Computed values

At the HSE level, N on O's site near the interface of amorphous Al2O3 on amorphous InGaZn4O7 (0.0 Å into the amorphous Al2O3 from interface 1, at a site bonded to 2 Al + 2 Zn) (remark: one site in one model; a metastable level; not converged with the cell's size; this method missed its lab check; includes rebonding) shows a configuration-coordinate difference ΔQ between the +1 and 0 charge states of 14.5 amu^½ Å. According to HSE, the carbon–hydrogen complex (Cᵢ–Hᵢ) in 4H-SiC (total spin moment of 1 μB in the 0 charge state and 0 μB in the -1 charge state, with a metastable structure in the -1 charge state) has a configuration-coordinate difference ΔQ between the q = 0 and q = -1 equilibrium geometries of 0.60 amu^½ Å and a max. atomic displacement, 0/-1 of 0.05 angstrom. At the r²SCAN level, a hafnium monovacancy in Hf1 O4 Zr1 (space group Pc) (overall spin moment 1 μB when the defect charge is -3, 0 μB when it is -4) (remark: one charge is never the lowest (negative U)) shows a configuration-coordinate difference ΔQ between the q = -3 and q = -4 equilibrium geometries of 3.29 amu^½ Å and a max. atomic displacement, -3/-4 of 0.29 angstrom. At the HSE level, O-vacancy defect near the interface between GeO₂ and Ge(110) (5.2 Å from interface 1 in a-GeO₂, coordinated by 2 Ge) (remark: one site in one model; one charge is only metastable; this method missed its lab check; includes rebonding) shows a configuration-coordinate difference ΔQ between the +2 and 0 charge states of 27.0 amu^½ Å. At the DD-r²SCAN level, the lithium–tin complex (Li_Zn–Sn_In) in monoclinic Ga1 In1 O4 Zn1 (space group P2/m) (cation-ordered model, 6-fold O-coordinated In site, mean neighbour distance 2.19 Å, spin moment 2 μB at charge +2 and 1 μB at charge +1) (remark: the pair isn't bound at some charges) shows a configuration-coordinate difference ΔQ between the q = +2 and q = +1 equilibrium geometries of 2.95 amu^½ Å and a max. atomic displacement, +2/+1 of 0.17 angstrom. According to HISS, C on Si's site next to Ti on Si's site in β-Si3N4 (space group P63/m) (net spin 1 μB at charge +1 and 0 μB at charge 0, in a metastable form at charge 0) has a configuration-coordinate difference ΔQ between the q = +1 and q = 0 equilibrium geometries of 1.26 amu^½ Å and a max. atomic displacement, +1/0 of 0.14 angstrom. At the r²SCAN level, Co on Ti's site in anatase TiO2 (space group I41/amd) (net spin 3 μB at charge 0 and 4 μB at charge -1, in a metastable form at charge 0) (remark: the same atoms are lower as another defect) shows a configuration-coordinate difference ΔQ between the q = 0 and q = -1 equilibrium geometries of 2.85 amu^½ Å and a max. atomic displacement, 0/-1 of 0.29 angstrom. According to HISS, the sulfur–zirconium complex (S_O–Zr_Si) in alpha-quartz SiO₂ (total spin moment of 1 μB in the +3 charge state and 0 μB in the +2 charge state, with a metastable structure in the +3 charge state) (remark: it has rearranged away from the named sites; an unsure charge correction) has a configuration-coordinate difference ΔQ between the q = +3 and q = +2 equilibrium geometries of 2.92 amu^½ Å and a max. atomic displacement, +3/+2 of 0.28 angstrom.